Calculated properties

compound  symmetry  functional  remark  net magnetic moment μ [μ_B/atom]
TaOI2  C2/m, #12  r2SCAN+rVV10  -  0.00
CsSeCN  Pnma  r2SCAN+rVV10  -  0.00
Hg3TaF6  P-31m, #162  rev-vdW-DF2  -  0.00
AlSiCN  R3m  r2SCAN  -  0.00
TlCuO  Cmcm, #63  r2SCAN  -  0.00
magnesium dichloride  I-42d, #122  r2SCAN+rVV10  -  0.00
hydrogen iodide  P-4, #81  r2SCAN+rVV10  -  0.00
cubic double perovskite strontium magnesium molybdate  -  r2SCAN  -  0.00
YNi2P2  I4/mmm, #139  r2SCAN  -  0.00
LaOCl  R-3m  r2SCAN  -  0.00
MgAg2Sb  Cmcm, #63  r2SCAN  -  0.00
ordered HgWTe0.5Se1.5  P3m1, #156  r2SCAN+rVV10  -  0.00
portlandite (slaked lime)  -  r2SCAN+rVV10  -  0.00
BaRhSn2Sb  I4mm, #107  r2SCAN  -  0.00
monocalcium aluminate  Fd-3m, #227  HSE06  -  0.00
Sr2AsBr  R-3m, #166  r2SCAN  -  0.00
Ag2SbTe3  P-3m1, #164  r2SCAN+rVV10  -  0.00
CsPdPSe4  I4/mcm  r2SCAN+rVV10  -  0.00
palladium phosphide sulfide  Pbcn, #60  optB86b-vdW  -  0.00
monoclinic zinc molybdate  -  r2SCAN+rVV10  -  0.00
Mg2IrH3  Fmmm, #69  PBEsol  -  0.00
cesium tin fluoride  Cmcm, #63  r2SCAN+rVV10  -  0.00
MgCN2  I-42d  r2SCAN+rVV10  -  0.00
RbKPdO2  Imm2, #44  r2SCAN  -  0.00
Na2BaUOS4  Imm2, #44  r2SCAN  -  0.00
NaBeAs  P4/nmm, #129  HSE06  -  0.00
Bi2MgTeO6  R-3, #148  r2SCAN  -  0.00
SrNi2As2  I4/mmm, #139  r2SCAN  -  0.00
Sm2Bi2Si3O12  I213, #199  r2SCAN  4f moments left out  0.00
MnZr6I12  R-3, #148  r2SCAN+rVV10  the magnetic order is undecided  0.00
RbBaBi  P63/mmc, #194  r2SCAN+rVV10  -  0.00
YbCu2  Imma  r2SCAN  -  0.00